Simulation summary

r2SCAN+rVV10 run on P21/c HfO2(10-1) on P-3m1 La2O2Se(01-11) finished: ideal work of separation (W_sep) = 1.38 J m⁻², smallest cross-interface atomic separation = 2.08 angstrom, interfacial dipole energy = 1.19 eV
r2SCAN+rVV10 run on Imma BaAg2(011) on Pnma PtSi(100) finished: ideal work of separation (W_sep) = 2.21 J m⁻², smallest cross-interface atomic separation = 2.51 angstrom, ΔΦ (BaAg2 relative to PtSi) = -2.81 eV
r2SCAN+rVV10 run on tin(100) on a N-terminated tantalum nitride (10−12) (tungsten carbide structure) substrate finished: separation work = 1.23 J m⁻², equilibrium contact angle = 0 degrees, equilibrium interface separation d_eq = 1.83 angstrom
r2SCAN+rVV10 run on copper aluminum oxide (01-12) [R-3m]/silver gallium sulfide (101) [I-42d], fit 2 finished: ideal work of separation (W_sep) = 0.610 J m⁻², smallest cross-interface atomic separation = 1.95 angstrom, interfacial dipole energy = -0.343 eV